Computed values

reaction Co(CH2CHCH2)(CO)3* → Co(CH2CHCH2)(CO)2* + CO* on Co/Si-terminated CoSi(100) precovered with 3.8 CO per nm², lateral cell area: 1.56 nm² | rev-vdW-DF2 (remark: this method missed its lab check on clean surfaces' barriers; the barrier may be too high, as the path starts above the reactants' lowest state; an earlier saddle may be higher; the clean surface's value is doubtful; the clean surface's cell may differ in width) | change in transition-state energy from the clean surface, with both energies relative to the gas 0.02 eV
reaction CH3NCH* + O* → CH3NC* + OH* on the Ru(0001) surface | harmonic transition-state theory on RPBE//rev-vdW-DF2 | log10 of the forward rate constant in site⁻¹ s⁻¹ at 200 °C and unit coverages -3.5 | log10 of the forward rate constant in site⁻¹ s⁻¹ at 300 °C and unit coverages -0.4 | log10 of the forward rate constant in site⁻¹ s⁻¹ at 400 °C and unit coverages 1.8 | log10 of the reverse rate constant in s⁻¹ at 300 °C, per site at unit coverages 4.1
w-AlN, Ga_{Al}, uncharged | PBEsol | on-site IFC of Ga (softest axis) 18.0 eV/Å² | on-site IFC of Ga (intermediate axis) 19.3 eV/Å² | Ga self-force constant along the stiffest principal axis 19.3 eV/Å²
reaction CCHCHO* + O* → CCHCO* + OH* on the Cu(111) surface | rev-vdW-DF2 | C-H bond length in the transition state (breaking bond) 1.51 Å | H-O bond length in the transition state (forming bond) 1.12 Å | absolute value of the transition-state imaginary frequency, frozen slab 607 cm^-1 | transition-state net Bader charge of the adsorbate -1.20 e | change in forward activation energy on including zero-point energy -0.21 eV
TaCl5 on the bare iridium (111) surface, molecular adsorption, coverage 0.98 nm⁻² | rev-vdW-DF2 (remark: the same calculation in r2SCAN+rVV10 missed its lab check) | E_ads (negative for stable adsorption) -2.35 eV
gas-phase dissociation WCp2 → WCp + Cp | ωB97M-V//ωB97X-D3(BJ) (remark: not checked against measurements; a ground state's spin is unsure; a structure keeps a stray imaginary mode) | ΔE_diss(0 K) 6.05 eV
dissociation step *CH2C → *CH2 + *C on the Si-terminated (111) facet of CoSi2 | optB88-vdW//rev-vdW-DF2 (remark: the same calculation in rev-vdW-DF2 missed its lab check; the surface itself rearranges) | forward barrier E_a,fwd, referenced to the adsorbed reactant 1.47 eV
graphite(0001) surface, one impact of a neutral 5 eV Ar atom, 60° off-normal incidence, aimed along a line 1.74 Å from one top-layer C atom and 1.03 Å from another, substrate temperature 0 K | r²SCAN molecular dynamics (remark: one trajectory, not a mean) | maximum argon penetration past the outermost surface atom (negative if short of it) -2.26 Å | distance of closest approach between the projectile and any C atom 2.45 Å
tetragonal (P42/nmc) Hf0.5Zr0.5O2 with Si on 6.25% of the cation sites, clamped to the polar phase's (001) plane at -2% biaxial strain, in its own lowest orientation, one quasi-random Hf15Zr15Si2O64 cell | PBEsol (remark: not checked against measurements; the tetragonal cell is distorted, and is tetragonal only on average) | minimum pseudocubic lattice parameter 4.918 Å | intermediate axis length of the pseudocubic unit cell 5.177 Å | largest pseudocubic lattice parameter 5.224 Å
gaseous Y(SH), name: (sulfanyl)yttrium | ωB97M-V//ωB97X-D3(BJ) | proportion of Y 4d character in the extra electron's orbital in the optimised anion structure 76 % | fraction of the relaxed anion's excess-electron orbital outside the occupied free-atom shells 21 % | root-mean-square (RMS) radius of the orbital occupied by the extra electron in the geometry-optimized anion 1.9 Å
interstitial Ir atom in fluorinated silicate glass (SiOF) containing 7% F, total cell charge 0, mean over cells of the lowest-energy site | r2SCAN (remark: this method missed its lab check; the glass is a bond-switching model) | shortest Ir–X distance (X = any atom) 1.90 Å
pristine (100) surface of TiN, reaction Si(nPr)(OMe)3 → Si(nPr)(OMe)2* + OMe* (Si(nPr)(OMe)3 = trimethoxy(propyl)silane), slab cell with a surface area of 1.16 nm² | optB88-vdW//r²SCAN+rVV10 (remark: r2SCAN+rVV10 missed its lab check on barriers; crowded by its periodic images) | activation energy E_a referenced to the adsorbed state 0.83 eV | TS energy relative to separated reactants -1.30 eV
the gas-phase dissociative ionization e⁻ + TiCl2(OtBu) → TiCl2 + OtBu⁺ (rearranged) + 2 e⁻ | ωB97M-V//ωB97X-D3(BJ) (remark: not checked against measurements) | minimum energy thermochemically required for the reaction at 0 K 10.41 eV
gaseous LiC4H9O in the saturated vapor over solid Li8(OtBu)8, molecular crystal, SG I-4, 1 f.u./primitive cell | r²SCAN+rVV10//rev-vdW-DF2 (remark: the same calculation in rev-vdW-DF2 missed its lab check on differences between like compounds; melting and decomposition are ignored; the crystal's structure is less sure, from a coarse mesh) | mole fraction at T(P_vap = 1 Torr) 2.4e-09
otherwise clean Si0.25Ge0.75(001)-(2×1) coherently strained to Si (−3.0% strain), reaction H* + H* → H2(g) (recombinative desorption) at the two atoms of one dimer (Si-H and Si-H), lateral cell area of 2.36 nm² | transition-state theory on r²SCAN+rVV10 (remark: this method missed its lab check on barriers; one random arrangement of the alloy) | log10 k (k in s⁻¹) at 300 °C -7.5 | log10 k (k in s⁻¹) at 400 °C -4.4 | log10 k (k in s⁻¹) at 500 °C -2.1
interstitial hydrogen at the commensurate interface between Al3Sc(111) and the nitrogen-terminated TiN(111) surface, most favorable segregation site, 1 solute per 0.87 nm², supercell with 1:4 surface cells, rotation angle 0°, in-plane strains in TiN of -3.4% and -3.4% | r2SCAN (remark: an idealized interface, with no sites tried inside the TiN) | smallest H-Al spacing around the H solute 1.83 Å | smallest H-Sc spacing around the H solute 1.84 Å | smallest H-N spacing around the H solute 2.42 Å | Q_Bader(H solute) -0.99 e | Voronoi volume V_V of solute H 9.3 Å3